First-principles data

1. BeCaAsH in P3m1, no. 156: r2SCAN mean atomic volume 14.6 Å3/atom
2. Nb2V9 in C2/m, no. 12, under 12 GPa: LDA density of states within about 0.4 eV of the Fermi energy 1.520 states/eV per atom